Simulation summary

According to LAK on r2SCAN geometries, cubic SiC (3C, F-43m) with 6.25% of the silicon atoms replaced by tellurium (3.0×10²¹ cm⁻³) (neutral dopants in a periodic supercell, undoped r2SCAN lattice parameters, without SOC) (remark: not checked against measurements) has a number of free electrons per dopant of 2. According to LAK on r2SCAN geometries, heavily doped InGaZnO<sub>4</sub> (R3m) in which 1.4×10²¹ niobium atoms per cm³ replace 11.1% of the gallium atoms (layered Ga/Zn ordering, periodically repeated neutral impurities of C<sub>s</sub> symmetry, r2SCAN lattice of the pure host crystal, spin-orbit coupling not included) (remark: not checked against measurements; another form is close in energy, and other methods may prefer it; one dopant per cell can't show mixed charge states) has a number of free electrons per dopant of 1.